First-principles data

Crystal  Symmetry  Method  Effective mass of electrons [m0]
Cu12Mo3O16(SO4)5  No. 6  r2SCAN meta-GGA  2.00